First-principles data

Nb4Ta3TiSi4 (space group C2/m) / r²SCAN+SOC (remark: doubtful: the cell and its end members may not have kept one structure) / mixing energy relative to NbTiSi and NbTaSi in the I4/mmm structure: -3.299 meV/atom